r2SCAN meta-GGA predicts that monoclinic Ta2VNb3C6 in C2/m, monoclinic (ε_biax = +1.5% in the (100) plane) has a DOS within ~0.4 eV of EF of 0.391 states/eV per atom, an elastic strain energy of 11.10 meV per atom and a mean in-plane stress (negative in compression) of 10.64 GPa.

DFT-LDA predicts that trigonal NiCu7In4 in P-3m1, trigonal (P = 12 GPa) has a DOS within ~0.4 eV of EF of 0.246 states/eV per atom.

WC predicts that orthorhombic Fe2GaO4 in Imma, orthorhombic (ε_biax = +0.5% in the (100) plane) (remark: doubtful) has a DOS within ~0.4 eV of EF of 0.509 states/eV per atom and a spin polarization near EF of 3.78 %.

DFT (PBEsol) predicts that orthorhombic Sn2SiGeTe8 in Imm2, orthorhombic has a DOS within ~0.4 eV of EF of 0.550 states/eV per atom.